With r2SCAN meta-GGA, we obtain for HfCoNiGa (space group F-43m, No. 216) an E_f of -0.52 eV atom⁻¹.

Calculations on Sc6ZnTe2 (space group P-62m, No. 189) with r2SCAN+SOC (remark: doubtful: it includes the strain energy of another functional's geometry) yield an E_f of -0.72 eV atom⁻¹.

Calculations on VSeSH (space group Pm, No. 6) with r2SCAN+rVV10 (remark: doubtful: it includes the strain energy of another functional's geometry) yield an E_f of -0.68 eV atom⁻¹.

With HSE06 hybrid DFT, we obtain for WPtAu (space group P4/nmm, No. 129) (remark: doubtful: it includes the strain energy of another functional's geometry) an E_f of -0.13 eV atom⁻¹.